formula; symmetry; theory; result
Tl2YScTe4; P2/m; r²SCAN+rVV10; "first-neighbor distance r(Sc–Te) 2.97 Å; first-neighbor distance r(Y–Te) 3.06 Å; first-neighbor distance r(Tl–Te) 3.38 Å"
Mg3MoH6; R-3; DFT-r2SCAN; "4d-projected electron count per Mo site in the occupied bands 6.4; Mo 4d-band center vs. VBM (occupied states) -1.77 eV; 1s-projected electron count per H site in the occupied bands 1.4; H 1s-band center vs. VBM (occupied states) -5.89 eV"